Formula  Space group  Functional  Remark  Energy relative to the P212121 phase [meV/atom]
fluorite-type SiO2  Fm-3m  PBE  doubtful: it includes the strain energy of another functional's geometry  1284
tetragonal SnF2  P42/mnm  PBEsol  -  92.29